Relaxed structures from a DFT study of an extra Ar atom in amorphous TiN

They can include metastable forms, forms that only their symmetry keeps from distorting, and reference structures, such as a clean host or a free molecule. Many lattices were held, and may come from another functional. Learned potentials proposed many of the starting structures, and made any amorphous part.

A cell of the glass after its guest was taken out (60 N and 60 Ti atoms), relaxed in r2SCAN:
120
Lattice="11.0382 0.2259 -0.02 0.2262 10.638 0.0944 -0.0245 0.095 10.9159" pbc="T T T"
Ti 6.344 4.573 0.323
Ti 9.191 7.758 0.251
N 7.207 9.04 0.336
N 3.517 0.779 0.424
Ti 5.318 10.041 0.4
N 2.163 4.045 0.544
Ti 3.272 7.933 0.46
N 10.26 5.988 0.613
N 9.686 9.718 0.614
N 1.561 8.798 0.71
Ti 10.04 1.052 0.839
Ti 1.761 0.075 0.909
N 5.113 3.039 0.862
Ti 1.345 5.794 0.899
N 10.627 3.066 1.171
Ti 6.429 7.38 1.284
N 7.857 4.008 1.493
Ti 3.832 4.535 1.64
N 4.786 8.481 1.747
N 2.951 6.391 1.935
Ti 11.108 9.072 1.912
Ti 7.91 10.133 1.957
Ti 6.682 2.405 2.123
Ti 4.106 1.65 2.167
N 5.544 5.451 2.233
N 8.107 7.008 2.205
N 5.877 0.445 2.322
Ti 1.253 3.303 2.306
N 0.394 0.04 2.365
N 8.515 1.394 2.362
Ti 9.349 3.223 2.576
Ti 9.996 6.338 2.573
N 0.747 5.095 2.778
Ti 7.382 5.279 3.016
N 3.249 3.381 3.082
Ti 4.44 6.903 3.162
Ti 4.88 9.653 3.293
N 11.001 7.876 3.458
Ti 9.901 0.444 3.594
Ti 1.668 6.682 3.666
N 8.739 9.635 3.738
N 3.345 0.585 3.782
N 2.91 8.379 3.807
N 0.522 2.403 4.03
N 6.691 3.064 4.031
N 9.161 4.844 3.974
Ti 7.497 8.117 4.022
Ti 7.21 0.874 4.232
Ti 4.861 4.158 4.218
Ti 2.054 10.012 4.361
Ti 2.586 2.426 4.629
Ti 0.104 4.377 4.605
N 5.614 8.456 4.779
N 3.959 5.961 4.886
N 8.924 1.415 5.141
Ti 10.14 8.652 5.061
N 11.201 10.432 5.205
Ti 8.431 3.358 5.255
N 1.187 5.893 5.333
N 4.398 2.501 5.522
Ti 3.811 8.037 5.561
Ti 4.22 0.416 5.723
Ti 10.779 1.928 5.668
Ti 8.374 6.026 5.791
N 8.316 8.063 5.917
N 6.285 0.478 6.074
N 2.742 9.723 6.132
Ti 6.181 2.538 6.215
N 2.137 3.512 6.234
N 10.276 3.988 6.314
N 7.236 4.421 6.42
Ti 2.821 5.543 6.463
Ti 6.547 8.463 6.704
Ti 10.914 6.217 6.78
N 11.123 8.18 6.897
Ti 8.189 0.43 6.977
Ti 0.705 9.836 7.069
N 0.61 1.303 7.444
N 3.188 7.378 7.393
Ti 3.626 2.82 7.458
N 8.417 2.235 7.586
N 3.645 0.68 7.743
Ti 0.777 3.39 7.664
Ti 8.925 4.12 7.909
Ti 5.939 4.639 7.913
N 9.196 6.206 7.87
N 6.203 6.915 7.865
N 3.977 4.86 8.046
Ti 3.503 9.299 8.003
Ti 5.63 0.406 8.08
Ti 9.325 8.359 8.058
N 5.486 2.593 8.172
N 1.144 5.395 8.153
N 7.415 9.549 8.24
N 9.916 10.327 8.411
Ti 1.407 7.437 8.554
Ti 1.889 0.87 8.829
N 1.779 9.463 8.839
Ti 10.032 1.596 8.88
Ti 4.381 6.771 8.949
N 2.44 2.77 9.14
Ti 7.203 2.338 9.213
N 10.428 3.688 9.236
Ti 7.652 6.189 9.197
N 7.405 4.284 9.432
Ti 2.51 4.784 9.455
Ti 6.439 8.36 9.525
Ti 10.502 5.868 9.57
N 10.664 7.862 9.634
N 4.49 8.789 9.814
Ti 11.17 9.736 9.983
Ti 8.204 10.425 9.996
N 6.018 0.849 10.052
N 2.686 6.622 10.148
Ti 4.51 2.137 10.198
N 0.504 0.876 10.369
N 8.642 1.779 10.437
Ti 0.825 2.902 10.535
N 6.066 6.552 10.51
Ti 9.043 3.776 10.779

A cell of the glass after its guest was taken out (60 N and 60 Ti atoms), relaxed in r2SCAN:
120
Lattice="11.0382 0.2259 -0.02 0.2262 10.638 0.0944 -0.0245 0.095 10.9159" pbc="T T T"
N 7.283 8.856 0.242
Ti 9.237 7.777 0.275
Ti 5.437 9.927 0.299
N 3.612 0.636 0.423
Ti 6.379 4.524 0.361
N 10.152 5.873 0.548
N 2.206 4.032 0.553
Ti 3.173 7.802 0.704
N 1.597 8.881 0.728
N 9.732 9.69 0.671
Ti 1.794 0.139 0.918
Ti 10.063 1.017 0.873
N 5.168 2.954 0.932
Ti 1.285 5.731 0.914
N 10.645 3.027 1.228
Ti 6.41 7.258 1.168
N 7.871 3.922 1.548
Ti 3.823 4.47 1.605
N 4.821 8.414 1.716
N 2.911 6.309 1.997
Ti 11.166 9.023 1.978
Ti 7.956 10.055 1.987
N 5.575 5.462 2.113
Ti 4.131 1.576 2.203
Ti 6.706 2.333 2.18
Ti 1.313 3.22 2.33
N 8.058 6.978 2.294
N 5.945 0.396 2.371
N 8.527 1.32 2.369
Ti 9.973 6.258 2.526
N 0.652 10.663 2.51
Ti 9.364 3.123 2.632
N 0.736 5.032 2.764
N 3.253 3.331 3.068
Ti 7.358 5.214 3.102
Ti 4.48 6.823 3.122
Ti 5.123 9.559 3.367
N 10.897 7.772 3.498
Ti 9.941 0.481 3.63
Ti 1.633 6.643 3.674
N 8.807 9.635 3.734
N 3.461 0.584 3.846
N 2.718 8.402 3.804
N 9.258 4.761 3.869
N 0.551 2.35 4.068
N 6.814 3.027 4.11
Ti 5.01 3.849 4.13
Ti 7.559 8.052 4.052
Ti 7.253 0.745 4.297
Ti 2.045 10.132 4.313
Ti 0.135 4.306 4.589
Ti 2.627 2.461 4.691
N 5.58 7.933 4.67
N 3.838 5.887 4.887
Ti 10.173 8.734 5.095
N 8.923 1.551 5.168
N 1.071 5.882 5.334
N 11.184 10.499 5.262
Ti 8.438 3.599 5.383
Ti 3.687 8.16 5.518
N 4.476 2.588 5.618
Ti 5.65 6.099 5.64
Ti 10.757 1.972 5.729
Ti 4.215 0.448 5.775
N 8.445 8.201 5.962
N 2.702 9.858 6.125
N 6.278 0.499 6.236
N 2.13 3.543 6.25
N 10.28 4.04 6.355
Ti 6.469 8.982 6.375
Ti 6.257 2.574 6.456
Ti 2.7 5.591 6.527
N 7.088 4.554 6.654
Ti 7.881 6.466 6.727
Ti 10.867 6.185 6.79
N 11.139 8.199 6.918
Ti 8.236 0.442 7.037
Ti 0.714 9.898 7.108
N 3.107 7.468 7.323
N 0.622 1.344 7.482
Ti 3.677 2.927 7.507
N 6.155 7.003 7.531
N 8.355 2.296 7.628
Ti 0.8 3.414 7.699
N 3.68 0.742 7.798
Ti 8.9 4.204 8.034
N 4.026 4.967 7.992
Ti 3.505 9.367 7.963
N 1.145 5.447 8.145
N 9.232 6.236 8.065
Ti 9.433 8.419 8.117
N 7.521 9.538 8.236
Ti 5.605 0.187 8.266
N 5.485 2.708 8.342
Ti 6.027 4.843 8.451
N 9.973 10.367 8.454
Ti 1.409 7.488 8.55
Ti 4.336 6.848 8.836
Ti 1.922 0.925 8.853
Ti 10.045 1.641 8.919
N 1.819 9.505 8.867
N 2.454 2.827 9.159
Ti 7.223 2.302 9.275
N 10.441 3.71 9.284
Ti 6.654 8.054 9.315
N 4.891 9.03 9.447
Ti 2.541 4.835 9.462
N 7.566 4.254 9.637
Ti 10.571 5.87 9.556
N 10.716 7.874 9.698
Ti 0.19 9.529 10.05
Ti 8.249 10.381 10.026
N 6.101 0.825 10.119
N 2.74 6.718 10.146
Ti 4.532 2.174 10.225
N 5.956 6.391 10.27
N 0.53 0.904 10.392
N 8.686 1.778 10.487
Ti 0.85 2.935 10.564
Ti 9.084 3.763 10.86

A cell of the glass with one added Ar atom (1 Ar, 60 N and 60 Ti atoms), relaxed in r2SCAN:
121
Lattice="11.0382 0.2259 -0.02 0.2262 10.638 0.0944 -0.0245 0.095 10.9159" pbc="T T T"
Ti 6.296 4.599 0.244
Ti 9.224 7.777 0.186
N 7.247 8.991 0.323
N 3.536 0.732 0.479
Ti 3.272 7.919 0.521
Ti 5.37 10.039 0.502
N 2.226 4.011 0.575
N 10.29 6.01 0.605
N 9.705 9.729 0.592
Ti 10.076 1.049 0.787
N 1.55 8.764 0.775
Ti 1.778 0.043 0.886
N 5.09 3.034 0.936
Ti 1.389 5.752 0.906
N 10.656 3.066 1.144
Ti 6.464 7.377 1.318
N 7.865 3.971 1.364
Ti 3.856 4.506 1.675
N 4.811 8.479 1.814
Ti 6.739 2.317 1.913
N 2.954 6.372 1.969
Ti 11.036 9.091 1.996
Ti 7.967 10.095 1.957
N 5.585 5.532 2.137
Ti 4.129 1.586 2.206
N 0.454 0.065 2.35
N 5.892 0.432 2.28
N 8.527 1.328 2.293
Ti 1.309 3.222 2.307
N 8.106 6.954 2.386
Ti 9.322 3.144 2.481
Ti 10.015 6.21 2.504
N 0.796 5.02 2.766
Ti 7.356 5.113 2.885
N 3.346 3.355 3.13
Ti 4.449 6.888 3.166
Ti 5.218 9.583 3.435
N 10.946 7.757 3.453
N 9.103 9.585 3.517
Ti 9.977 0.543 3.556
N 6.755 3.058 3.722
N 9.297 4.647 3.741
Ti 1.613 6.664 3.666
N 3.44 0.546 3.847
N 2.844 8.298 3.892
Ti 7.692 8.281 3.986
N 0.603 2.311 4.068
Ti 7.192 0.934 4.181
Ti 2.095 10.023 4.325
Ti 5.068 3.982 4.391
Ti 0.21 4.262 4.587
Ti 2.638 2.412 4.656
N 5.755 8.007 4.737
N 8.891 1.563 5.033
N 4.132 5.875 5.038
Ti 10.246 8.832 5.101
Ti 8.327 3.53 5.234
N 11.213 10.534 5.221
N 1.155 5.861 5.324
Ar 8.498 6.398 5.495
N 4.465 2.441 5.595
Ti 3.799 8.099 5.588
Ti 10.724 1.964 5.703
Ti 4.182 0.367 5.798
Ti 5.958 6.235 5.786
N 8.504 8.958 6.021
N 2.697 9.75 6.148
N 6.246 0.4 6.16
N 2.149 3.518 6.204
N 6.552 4.333 6.17
N 10.24 4.053 6.265
Ti 6.214 2.374 6.457
Ti 2.764 5.579 6.536
Ti 6.569 9.029 6.465
Ti 10.858 6.167 6.797
N 11.154 8.185 6.885
Ti 8.21 0.323 6.995
Ti 0.809 9.865 7.048
N 0.614 1.312 7.436
N 3.189 7.399 7.407
N 8.328 2.281 7.496
Ti 3.59 2.802 7.471
Ti 0.807 3.396 7.665
N 3.6 0.667 7.774
N 6.206 6.797 7.769
Ti 9.026 4.128 7.917
Ti 5.845 4.553 8.044
N 3.934 4.843 8.015
N 9.258 6.221 8.005
N 1.162 5.423 8.124
Ti 9.361 8.416 8.071
Ti 3.514 9.286 8.05
Ti 5.531 0.37 8.292
N 5.425 2.528 8.299
N 7.395 9.631 8.312
N 9.935 10.337 8.433
Ti 1.399 7.447 8.537
Ti 1.885 0.88 8.826
Ti 10.024 1.614 8.829
N 1.782 9.467 8.86
Ti 4.41 6.729 8.962
N 2.433 2.776 9.148
Ti 7.658 6.196 9.14
Ti 7.222 2.338 9.213
N 10.46 3.688 9.206
N 7.444 4.293 9.379
Ti 2.524 4.788 9.469
Ti 6.464 8.362 9.486
Ti 10.592 5.866 9.564
N 10.695 7.872 9.636
N 4.566 8.903 9.766
Ti 11.17 9.736 9.995
Ti 8.206 10.459 10.045
N 6.079 0.9 10.188
N 2.713 6.638 10.171
Ti 4.51 2.188 10.251
N 0.531 0.88 10.357
N 8.689 1.793 10.407
Ti 0.852 2.92 10.522
N 6.101 6.599 10.486
Ti 9.061 3.785 10.731

A cell of the glass after its guest was taken out (60 N and 60 Ti atoms), relaxed in r2SCAN:
120
Lattice="11.0382 0.2259 -0.02 0.2262 10.638 0.0944 -0.0245 0.095 10.9159" pbc="T T T"
Ti 9.205 7.761 0.206
Ti 6.335 4.587 0.306
N 7.223 9.007 0.314
N 3.533 0.761 0.483
N 2.195 4.026 0.531
Ti 3.282 7.918 0.504
Ti 5.356 10.031 0.481
N 10.258 5.962 0.568
N 9.694 9.717 0.6
Ti 10.066 1.051 0.819
N 1.553 8.76 0.762
N 5.139 3.01 0.92
Ti 1.371 5.786 0.874
Ti 1.994 10.68 0.986
N 10.648 3.064 1.151
Ti 6.448 7.378 1.303
N 7.865 3.966 1.468
Ti 3.848 4.515 1.62
N 4.8 8.473 1.808
N 2.961 6.374 1.953
Ti 11.059 9.083 1.959
Ti 7.948 10.105 1.963
Ti 6.709 2.378 2.099
Ti 4.144 1.596 2.211
N 5.579 5.466 2.22
N 5.905 0.424 2.322
N 8.524 1.362 2.337
Ti 1.299 3.272 2.28
N 8.131 6.986 2.276
N 0.431 0.048 2.354
Ti 9.373 3.169 2.546
Ti 10.022 6.256 2.489
N 0.798 5.062 2.743
Ti 7.41 5.228 2.991
N 3.276 3.357 3.072
Ti 4.461 6.88 3.173
Ti 5.134 9.579 3.434
N 10.934 7.814 3.466
Ti 9.96 0.526 3.583
Ti 1.607 6.702 3.633
N 8.914 9.641 3.649
N 3.396 0.553 3.831
N 9.316 4.783 3.801
N 2.9 8.29 3.897
N 0.56 2.354 4.017
N 6.73 3.027 4.026
Ti 7.657 8.117 4.037
Ti 7.257 0.822 4.201
Ti 4.96 4.027 4.174
Ti 2.098 9.992 4.353
Ti 2.611 2.421 4.632
Ti 0.22 4.322 4.565
N 5.752 8.012 4.734
N 8.909 1.595 5.101
N 4.264 5.831 5.077
Ti 10.198 8.774 5.085
Ti 8.432 3.67 5.242
N 11.191 10.513 5.228
N 1.198 5.894 5.3
N 4.44 2.508 5.543
Ti 3.848 8.075 5.602
Ti 10.753 1.978 5.679
Ti 4.183 0.376 5.768
Ti 6.193 6.198 5.794
N 8.436 8.396 5.974
N 6.292 0.416 6.129
Ti 6.23 2.476 6.225
N 2.131 3.514 6.205
N 2.71 9.738 6.155
N 10.272 4.05 6.272
N 7.021 4.412 6.44
Ti 2.802 5.55 6.51
Ti 6.589 8.966 6.481
Ti 10.811 6.163 6.75
N 11.14 8.174 6.865
Ti 8.241 0.427 7.009
Ti 0.755 9.854 7.06
N 0.606 1.316 7.435
N 3.183 7.384 7.404
Ti 3.609 2.791 7.456
N 8.412 2.26 7.595
Ti 0.774 3.403 7.653
N 3.619 0.673 7.767
N 6.187 6.853 7.781
Ti 8.921 4.167 7.883
N 9.211 6.233 7.939
N 3.939 4.83 8.021
Ti 9.315 8.372 7.993
Ti 3.506 9.285 8.049
Ti 5.864 4.532 8.066
N 1.123 5.427 8.091
Ti 5.587 0.444 8.173
N 5.478 2.537 8.197
N 7.419 9.624 8.278
N 9.934 10.333 8.403
Ti 1.376 7.44 8.514
Ti 1.877 0.881 8.82
N 1.772 9.459 8.85
Ti 10.035 1.614 8.865
Ti 4.388 6.733 8.963
N 2.43 2.774 9.132
Ti 7.633 6.205 9.142
Ti 7.227 2.338 9.23
N 10.423 3.7 9.212
N 7.43 4.294 9.442
Ti 2.495 4.786 9.444
Ti 10.548 5.863 9.535
Ti 6.437 8.372 9.47
N 10.671 7.86 9.619
N 4.519 8.839 9.789
Ti 11.161 9.729 9.978
Ti 8.198 10.45 10.024
N 6.04 0.877 10.122
N 2.691 6.626 10.157
Ti 4.508 2.163 10.255
N 0.518 0.874 10.361
N 8.673 1.787 10.434
Ti 0.83 2.913 10.509
N 6.094 6.587 10.5
Ti 9.052 3.792 10.767

A cell of the glass with one added Ar atom (1 Ar, 60 N and 60 Ti atoms), relaxed in r2SCAN:
121
Lattice="11.0382 0.2259 -0.02 0.2262 10.638 0.0944 -0.0245 0.095 10.9159" pbc="T T T"
N 3.446 0.595 0.056
Ti 5.508 9.873 0.218
Ti 6.44 4.523 0.327
Ti 9.267 7.802 0.304
N 5.136 3.023 0.599
N 2.208 4.089 0.606
N 10.28 5.916 0.608
N 9.719 9.68 0.676
Ti 3.238 7.802 0.776
N 1.714 8.972 0.819
Ti 1.71 0.273 0.954
Ti 9.986 0.959 1.013
Ti 6.496 7.214 1.011
Ti 1.314 5.748 1.06
N 10.59 3.004 1.367
N 7.896 3.927 1.479
Ti 3.88 4.487 1.61
N 4.943 8.313 1.702
N 5.851 0.316 1.75
Ti 4.229 1.665 1.769
Ti 7.917 9.989 1.8
Ti 6.76 2.198 1.87
N 5.674 5.453 1.976
N 8.176 6.818 2.005
N 3.061 6.332 2.075
N 8.445 1.143 2.416
Ti 1.339 3.136 2.401
Ti 0.535 8.715 2.376
N 0.187 0.042 2.582
Ti 10.08 6.314 2.565
Ti 9.168 3.054 2.751
N 0.814 5.024 2.863
Ar 3.411 10.29 2.929
N 3.369 3.222 3.031
Ti 7.41 5.27 3.049
Ti 4.787 6.684 3.236
Ti 5.732 9.413 3.182
N 9.934 8.433 3.311
N 7.104 3.174 3.726
Ti 1.937 6.507 3.774
Ti 9.756 10.571 3.803
N 9.307 4.848 3.875
Ti 8.13 7.862 3.94
Ti 5.188 3.342 3.97
N 1.688 8.521 4.052
N 7.588 9.758 4.061
N 0.77 2.236 4.281
Ti 7.172 1.1 4.355
Ti 1.489 10.666 4.51
N 6.63 6.538 4.612
Ti 0.18 4.295 4.658
Ti 2.65 2.669 4.807
N 3.605 6.348 4.905
N 4.912 9.267 4.999
N 8.874 1.657 5.077
Ti 10.88 8.354 5.179
Ti 8.458 3.654 5.343
N 0.716 6.158 5.282
Ti 3.23 8.423 5.452
N 10.805 10.433 5.483
N 4.529 2.737 5.679
Ti 10.654 2.007 5.784
N 9.078 7.648 5.799
Ti 4.165 0.551 5.875
Ti 5.233 5.693 5.908
Ti 6.664 9.296 5.929
N 6.325 0.646 6.228
N 2.047 3.806 6.223
N 2.536 10.161 6.219
N 10.21 4.077 6.388
Ti 7.668 6.459 6.457
Ti 2.452 5.799 6.599
Ti 6.289 2.629 6.688
N 7.094 4.526 6.661
Ti 10.607 6.232 6.82
Ti 8.357 0.496 6.972
N 0.228 8.042 7.147
N 3.023 7.672 7.313
Ti 0.656 10.076 7.262
N 6.035 6.921 7.414
Ti 3.641 3.141 7.49
N 0.584 1.456 7.555
N 8.355 2.3 7.683
Ti 0.754 3.49 7.736
N 3.985 5.147 7.826
N 3.814 0.887 7.953
Ti 8.838 4.278 8.042
N 7.632 9.424 7.952
Ti 3.41 9.506 7.997
Ti 9.472 8.391 8.102
N 1.045 5.558 8.185
N 9.023 6.316 8.18
Ti 5.926 10.572 8.24
N 5.464 3.005 8.422
Ti 6.069 4.994 8.479
N 9.965 10.397 8.546
Ti 4.318 6.995 8.748
Ti 1.381 7.596 8.678
Ti 10.052 1.692 8.983
N 1.786 9.6 8.97
Ti 1.957 1.03 9.051
Ti 6.768 7.952 9.128
N 5.01 8.982 9.143
N 2.378 2.977 9.151
Ti 7.191 2.308 9.285
N 10.404 3.781 9.327
Ti 2.495 4.95 9.453
N 7.59 4.235 9.649
Ti 10.54 5.923 9.603
N 10.698 7.921 9.758
N 6.113 0.742 9.9
Ti 4.494 1.963 9.874
Ti 8.269 10.351 9.896
N 5.985 6.341 10.119
N 2.825 6.798 10.164
Ti 0.195 9.566 10.211
N 0.437 0.973 10.455
N 8.646 1.753 10.523
Ti 0.821 3.013 10.645
Ti 9.11 3.686 10.913
N 7.31 8.873 10.977

A cell of the glass after its guest was taken out (60 N and 60 Ti atoms), relaxed in r2SCAN:
120
Lattice="11.0382 0.2259 -0.02 0.2262 10.638 0.0944 -0.0245 0.095 10.9159" pbc="T T T"
N 7.359 8.772 0.132
N 3.542 0.573 0.172
Ti 6.42 4.497 0.329
Ti 5.547 9.869 0.263
Ti 9.301 7.785 0.358
N 10.222 5.78 0.516
N 2.231 4.087 0.58
N 5.147 2.973 0.693
N 9.763 9.693 0.726
Ti 3.243 7.806 0.812
N 1.712 8.965 0.808
Ti 1.825 0.201 1.022
Ti 10.061 1.008 0.952
Ti 1.343 5.766 0.985
Ti 6.489 7.173 0.992
N 10.618 3.044 1.329
N 7.885 3.925 1.47
Ti 3.874 4.437 1.633
N 5.895 0.312 1.802
N 4.983 8.3 1.775
Ti 6.766 2.161 1.892
Ti 4.19 1.513 1.984
N 5.659 5.428 1.994
N 3.07 6.299 2.062
N 8.194 6.877 2.083
Ti 8.057 9.962 2.05
Ti 0.39 8.738 2.269
N 8.492 1.145 2.438
Ti 1.336 3.147 2.396
Ti 10.036 6.039 2.416
N 0.361 0.147 2.47
Ti 9.184 3.066 2.698
N 0.823 5.022 2.83
N 3.372 3.221 3.064
Ti 7.356 5.243 3.058
Ti 4.76 6.673 3.236
Ti 5.343 9.608 3.211
N 9.689 9.111 3.417
Ti 9.87 0.326 3.69
N 7.11 3.088 3.729
Ti 1.88 6.536 3.714
N 9.296 4.745 3.867
N 1.695 8.537 3.936
Ti 5.192 3.269 4.015
Ti 8.139 7.862 3.959
N 7.194 9.621 4.031
N 0.699 2.317 4.227
Ti 1.749 10.552 4.285
Ti 7.191 1.003 4.387
N 6.6 6.548 4.586
Ti 0.158 4.324 4.655
Ti 2.621 2.631 4.802
N 3.578 6.324 4.883
Ti 10.826 8.448 5.045
N 4.797 9.2 5.039
N 8.898 1.549 5.18
N 0.745 6.184 5.27
Ti 8.413 3.569 5.355
Ti 3.138 8.388 5.419
N 11.079 10.532 5.391
N 9.177 7.432 5.545
N 4.499 2.697 5.714
Ti 4.165 0.54 5.821
Ti 10.706 2.023 5.804
Ti 5.228 5.719 5.933
Ti 6.501 9.216 5.924
N 6.289 0.59 6.249
N 2.043 3.784 6.223
N 2.591 10.159 6.185
N 10.198 4.093 6.371
Ti 7.692 6.442 6.421
Ti 2.451 5.775 6.557
Ti 6.265 2.585 6.723
N 7.062 4.524 6.651
Ti 10.597 6.31 6.769
Ti 8.285 0.495 7.041
N 11.181 8.305 7.079
Ti 0.632 10.062 7.248
N 3.002 7.651 7.299
N 6.042 6.966 7.383
Ti 3.647 3.122 7.522
N 0.604 1.459 7.56
N 8.347 2.318 7.693
Ti 0.749 3.527 7.723
N 3.989 5.147 7.82
N 3.81 0.869 7.977
Ti 8.824 4.3 8.022
N 7.645 9.416 8.021
Ti 3.421 9.495 7.961
N 9.009 6.378 8.136
N 1.053 5.574 8.15
Ti 9.498 8.419 8.222
Ti 5.923 10.57 8.292
N 5.448 2.991 8.475
Ti 6.06 4.98 8.472
Ti 1.383 7.593 8.638
N 9.984 10.422 8.562
Ti 4.307 7.005 8.759
N 1.8 9.606 8.934
Ti 1.95 1.034 8.978
Ti 10.039 1.714 8.976
N 2.379 2.977 9.141
Ti 6.769 7.933 9.118
N 5.002 8.976 9.169
Ti 7.204 2.316 9.318
N 10.416 3.782 9.302
Ti 2.502 4.961 9.435
Ti 10.528 5.923 9.517
N 7.592 4.263 9.645
N 10.737 7.918 9.798
N 6.128 0.745 9.96
Ti 4.523 1.983 10.006
Ti 8.288 10.353 10.003
N 5.96 6.329 10.128
N 2.799 6.812 10.175
Ti 0.23 9.578 10.213
N 0.534 0.975 10.47
N 8.674 1.784 10.53
Ti 0.836 3.011 10.621
Ti 9.139 3.789 10.901

A cell of the glass after its guest was taken out (60 N and 60 Ti atoms), relaxed in r2SCAN:
120
Lattice="11.0382 0.2259 -0.02 0.2262 10.638 0.0944 -0.0245 0.095 10.9159" pbc="T T T"
Ti 9.127 3.641 0.021
N 3.516 0.559 0.188
N 7.317 8.751 0.2
Ti 9.236 7.735 0.337
Ti 5.55 9.907 0.349
Ti 6.434 4.446 0.428
N 2.075 4.22 0.523
N 10.121 5.733 0.479
N 5.084 3.015 0.679
Ti 3.306 7.863 0.697
N 9.709 9.67 0.729
N 1.631 8.818 0.784
Ti 10.04 0.98 0.942
Ti 1.311 5.992 0.92
Ti 1.78 0.089 0.956
Ti 6.461 7.142 1.081
N 10.659 3.013 1.3
Ti 3.811 4.516 1.524
N 7.886 3.816 1.629
N 5.015 8.345 1.744
N 5.82 0.388 1.903
Ti 4.059 1.603 2.004
N 3.045 6.39 1.958
Ti 11.137 8.965 2.08
Ti 6.728 2.176 2.156
N 5.577 5.314 2.223
N 8.137 6.854 2.17
Ti 8.019 9.982 2.167
Ti 1.285 3.402 2.325
Ti 9.955 5.942 2.377
N 8.525 1.165 2.526
N 0.701 10.635 2.557
Ti 9.417 2.991 2.771
N 0.823 5.229 2.848
N 3.246 3.362 2.963
Ti 7.328 5.193 3.214
Ti 4.599 6.851 3.211
Ti 5.035 9.718 3.3
N 9.597 9.179 3.481
Ti 10.04 0.326 3.713
Ti 1.916 6.746 3.721
N 3.484 0.667 3.775
N 3.205 8.517 3.751
N 9.281 4.692 3.915
N 0.549 2.473 4.039
Ti 5.038 3.642 3.952
Ti 8.121 7.851 3.987
N 6.976 9.527 4.029
N 6.851 2.952 4.175
Ti 2.145 10.089 4.265
Ti 7.327 0.896 4.435
Ti 2.586 2.513 4.606
Ti 0.198 4.406 4.686
N 6.659 6.611 4.701
N 3.656 6.141 4.891
Ti 10.771 8.439 5.066
N 9.03 1.473 5.214
N 0.818 6.33 5.28
N 0.299 10.236 5.352
Ti 8.51 3.526 5.453
N 4.41 2.708 5.602
N 9.172 7.426 5.583
Ti 3.76 8.231 5.628
Ti 10.848 2.001 5.738
Ti 4.196 0.539 5.822
Ti 5.328 5.713 5.921
Ti 6.41 9.106 5.925
N 2.002 3.714 6.114
N 2.814 9.928 6.126
N 6.265 0.576 6.251
N 10.248 4.072 6.397
Ti 6.224 2.638 6.465
Ti 2.473 5.734 6.534
Ti 7.749 6.446 6.543
N 7.118 4.535 6.697
Ti 10.638 6.307 6.772
Ti 8.24 0.462 7.075
N 11.157 8.285 7.105
Ti 0.578 9.989 7.266
N 3.015 7.567 7.358
N 0.632 1.407 7.544
Ti 3.654 3.078 7.465
N 6.064 6.938 7.457
N 8.354 2.312 7.662
Ti 0.782 3.488 7.692
N 3.994 5.08 7.832
N 3.79 0.814 7.932
Ti 3.455 9.449 7.997
Ti 8.852 4.271 8.056
N 1.058 5.53 8.131
N 7.603 9.383 8.075
N 9.032 6.336 8.168
Ti 9.481 8.385 8.254
Ti 5.915 10.548 8.301
N 5.472 2.921 8.371
Ti 6.057 4.897 8.517
N 9.967 10.393 8.548
Ti 1.408 7.548 8.642
Ti 4.319 6.939 8.761
N 1.782 9.562 8.917
Ti 1.956 0.981 8.969
Ti 10.053 1.674 8.981
N 2.421 2.926 9.147
Ti 6.732 7.927 9.215
Ti 7.198 2.282 9.269
N 10.425 3.728 9.322
N 4.98 8.938 9.275
Ti 2.48 4.92 9.425
Ti 10.518 5.874 9.505
N 7.582 4.222 9.703
N 10.724 7.866 9.807
N 6.111 0.744 9.967
Ti 4.501 1.997 9.992
N 2.795 6.776 10.136
Ti 8.267 10.329 10.053
N 5.924 6.274 10.237
Ti 0.204 9.541 10.182
N 0.511 0.927 10.449
N 8.662 1.751 10.524
Ti 0.848 2.962 10.598
